Calculated properties

Compound	Symmetry	Case	Theory	Remark	Result	experiment
NiO	R-3m	+1.5% uniaxial strain along [1-100]	rigid-ion Morse (force field)	-	E_strain 1.793 meV atom⁻¹; longitudinal stress in uniaxial tension (+) or compression (−) 4.180 GPa	-
Ta₃Ni₄	I4/mmm, #139	biaxial ε∥ = +0.8%, (110) plane	SevenNet-l3i5 (machine-learned potential)	-	cell volume per atom 14.0 Å³/atom	-
Al₄N₃As	Cm, #8	-	DFT (PBEsol)	-	cell volume per atom 13.0 Å³/atom	-
Hg₂ZnS₂Se	I4mm, #107	-	DFT-LDA	-	ΔEf -0.25 eV atom⁻¹	-
pyrite-type PbO2	Pa-3	-	r2SCAN meta-GGA	-	cell length a 5.377 Å; ρ 10.22 g/cm3; mean distance to the closest neighbouring atom 2.196 Å; minimum distance from O to its nearest neighbors 2.196 Å; largest O–ligand distance in the first coordination shell 2.196 Å	PbO2 (plattnerite (tetragonal), P42/mnm): density = 9.4 g/cm³
RhAgNiAl₅	P3m1, #156	at p = 4 GPa	PET-OMat-S (machine-learned potential)	-	cell volume per atom 15.0 Å³/atom	-
Au₂HgSiS₃Se	Cm, #8	-	BEEF-vdW	doubtful: it relaxed to a cell whose proportions differ from the given one's by over 8%	ΔEf -0.21 eV atom⁻¹	-
NbSn₂S₂Se₄	P3m1, #156	+2.4% biaxial strain in (0001), no Poisson relaxation	MS2	-	DOS within ~0.2 eV of EF 0.636 states/eV per atom	-